First-principles data

formula, case, functional, remark, transition level above valence band of monolayer WSe2 (0/-1) [eV]
a Se vacancy near the interface of amorphous HfO2 on monolayer WSe2, "1.6 Å into the monolayer WSe2 from interface 1, at a site bonded to 3 W", r2SCAN+rVV10, one site in one model; the same calculation in HSE06 missed its lab check, 0.98